Q: What does PBEsol give for orthorhombic CoLaSi₂ (space group Cmcm, #63)?
A: The average DOS within approximately ±0.2 eV of the Fermi level is 0.589 states/eV per atom, the spin polarization near the Fermi level is 21.62 % and the largest local magnetic moment (spin contribution) is 0.416 Bohr magnetons.

Q: What does PBEsol give for hexagonal Ag₂CdPt (space group P6̄m2, #187)?
A: The average DOS within approximately ±0.2 eV of the Fermi level is 0.370 states/eV per atom, the average electron speed at the Fermi level is 8.720 10⁵ m/s, the arithmetic mean of the Voigt and Reuss shear moduli is 40.81 GPa, the Young's modulus E in the Hill approximation is 111.4 GPa, the elastic stiffness c11 is 211.1 GPa and the elastic stiffness c12 is 119.2 GPa.

Q: What does LDA give for tetragonal ordered Ir₂Ge₀.₅Si₀.₅ (space group P4mm, #99)?
A: The average DOS within approximately ±0.2 eV of the Fermi level is 1.037 states/eV per atom.

Task: estimate the PBEsol result for cubic CuNiScZn (space group F4̄3m, #216).
Answer: average DOS within approximately ±0.2 eV of the Fermi level 0.577 states/eV per atom, average electron speed at the Fermi level 5.287 10⁵ m/s, arithmetic mean of the Voigt and Reuss shear moduli 40.23 GPa, Young's modulus E in the Hill approximation 109.1 GPa, elastic stiffness c11 155.2 GPa and elastic stiffness c12 112.3 GPa

Task: estimate the PBEsol result for orthorhombic Cd₃S₂Se₂Sn (space group Cmmm, #65).
Answer: average DOS within approximately ±0.2 eV of the Fermi level 0.147 states/eV per atom, arithmetic mean of the Voigt and Reuss shear moduli 30.65 GPa, Young's modulus E in the Hill approximation 80.38 GPa, Poisson's ratio (Hill) 0.311, aggregate compressional wave velocity VP 4.175 km s⁻¹ and vt (polycrystal) 2.186 km s⁻¹

Task: estimate the r²SCAN result for orthorhombic Pd₃Pt (space group Cmmm, #65).
Answer: average DOS within approximately ±0.2 eV of the Fermi level 1.941 states/eV per atom, average electron speed at the Fermi level 2.706 10⁵ m/s, arithmetic mean of the Voigt and Reuss shear moduli 50.64 GPa, Young's modulus E in the Hill approximation 140.6 GPa, Poisson's ratio (Hill) 0.388 and aggregate compressional wave velocity VP 4.410 km s⁻¹

Task: estimate the rSCAN result for L12 Ir₃Ti (space group Pm3̄m, #221) (under 2 GPa pressure).
Answer: average DOS within approximately ±0.2 eV of the Fermi level 0.658 states/eV per atom and average electron speed at the Fermi level 4.878 10⁵ m/s

Task: estimate the LDA result for tetragonal CaCo₂Si₂ (space group I4/mmm, #139) ((001) biaxial strain, ε = -2.4%).
Answer: average DOS within approximately ±0.2 eV of the Fermi level 0.404 states/eV per atom, strain energy 14.96 meV per atom and mean in-plane stress (negative in compression) -7.051 GPa

Q: What does PBEsol give for tetragonal Ag₂CuSn (space group P4/mmm, #123)?
A: The average DOS within approximately ±0.2 eV of the Fermi level is 0.294 states/eV per atom, the average electron speed at the Fermi level is 11.17 10⁵ m/s, the arithmetic mean of the Voigt and Reuss shear moduli is 29.13 GPa, the Young's modulus E in the Hill approximation is 80.24 GPa, the elastic stiffness c11 is 136.5 GPa and the elastic stiffness c12 is 105.2 GPa.

Task: estimate the M06-SX result for hexagonal AgAl₃Ir₂Zr₃ (space group P6̄2m, #189).
Answer: average DOS within approximately ±0.2 eV of the Fermi level 0.113 states/eV per atom

Task: estimate the SCAN+rVV10 result for InNi2Sn (space group P4/mmm).
Answer: average DOS within approximately ±0.2 eV of the Fermi level 0.306 states/eV per atom and average electron speed at the Fermi level 7.948 10⁵ m/s

Task: estimate the HSE06 result for trigonal Mo₂NbSe₂Te₄ (space group P3m1, #156) (-4.5% equibiaxial strain in (0001), other strain components zero).
Answer: average DOS within approximately ±0.2 eV of the Fermi level 0.345 states/eV per atom

Task: estimate the HISS result for Ta2W3V4 (space group P-3m1).
Answer: average DOS within approximately ±0.2 eV of the Fermi level 0.855 states/eV per atom

Task: estimate the AM05 result for tetragonal AgOSc (space group P4/nmm, #129).
Answer: average DOS within approximately ±0.2 eV of the Fermi level 0.236 states/eV per atom

Q: What does r2SCAN-L give for Ti3Mo2 (space group R-3m) (-1% biaxial strain in the (0001) plane)?
A: The average DOS within approximately ±0.2 eV of the Fermi level is 1.288 states/eV per atom, the strain energy is 3.603 meV per atom and the mean in-plane stress (negative in compression) is -3.007 GPa.

Q: What does HSE06 give for FeCuS (space group P4/nmm)?
A: The average DOS within approximately ±0.2 eV of the Fermi level is 0.273 states/eV per atom, the arithmetic mean of the Voigt and Reuss shear moduli is 29.54 GPa, the Young's modulus E in the Hill approximation is 74.03 GPa, the elastic stiffness c11 is 247.2 GPa, the elastic stiffness c12 is 39.04 GPa and the elastic stiffness c13 is 13.03 GPa.

Task: estimate the PBEsol result for cubic LiRuZn₂ (space group Fm3̄m, #225).
Answer: average DOS within approximately ±0.2 eV of the Fermi level 0.456 states/eV per atom, arithmetic mean of the Voigt and Reuss shear moduli 42.71 GPa, Young's modulus E in the Hill approximation 114.9 GPa, elastic stiffness c11 143.5 GPa, elastic stiffness c12 113.4 GPa and elastic stiffness c44 83.07 GPa

Q: What does HSE12s give for orthorhombic GaTaV (space group Imma, #74) (+1% equibiaxial strain in (100), other strain components zero)?
A: The average DOS within approximately ±0.2 eV of the Fermi level is 0.519 states/eV per atom, the strain energy is 4.534 meV per atom and the mean in-plane stress (negative in compression) is 4.700 GPa.

Task: estimate the rev-vdW-DF2 result for Si2CGe (space group Pmn21).
Answer: average DOS within approximately ±0.2 eV of the Fermi level 0.169 states/eV per atom

Q: What does HSE06 give for orthorhombic AsLaPd₂Sb (space group Cmcm, #63) (lattice fixed to that of LaMn₂SbAs)?
A: The average DOS within approximately ±0.2 eV of the Fermi level is 0.555 states/eV per atom.

Q: What does vdW-DF2 give for tetragonal GaVZn₂ (space group P4/mmm, #123)?
A: The average DOS within approximately ±0.2 eV of the Fermi level is 0.382 states/eV per atom, the average electron speed at the Fermi level is 3.941 10⁵ m/s, the arithmetic mean of the Voigt and Reuss shear moduli is 55.01 GPa, the Young's modulus E in the Hill approximation is 137.2 GPa, the elastic stiffness c11 is 161.2 GPa and the elastic stiffness c12 is 60.61 GPa.

Q: What does optB88-vdW give for monoclinic Ge₂TaTi (space group P2/m, #10)?
A: The average DOS within approximately ±0.2 eV of the Fermi level is 0.530 states/eV per atom and the average electron speed at the Fermi level is 4.632 10⁵ m/s.

Task: estimate the r²SCAN result for Zr2W3Al (space group R-3m).
Answer: average DOS within approximately ±0.2 eV of the Fermi level 0.928 states/eV per atom, polarization-averaged intraband plasma energy 4.825 eV, in-plane Drude plasma frequency 5.056 eV, ωp ∥ c 4.325 eV, mean ρ0 × λ over crystal directions 9.393 10⁻¹⁶ Ω m² and ρλ figure of merit for basal-plane transport 8.665 10⁻¹⁶ Ω m²

Q: What does HSE06 give for tetragonal nickel germanide (space group P4/nmm, #129)?
A: The average DOS within approximately ±0.2 eV of the Fermi level is 0.233 states/eV per atom and the average electron speed at the Fermi level is 7.930 10⁵ m/s.